DFT results

| crystal | symmetry | method | surface energy γ [J m-2] |
|---|---|---|---|
| Cu4MgNd (210) | F-43m | DFT-r2SCAN | 1.4 |
| Rh4KAs12 (110) | Im-3 | r2SCAN+rVV10 | 1.2 |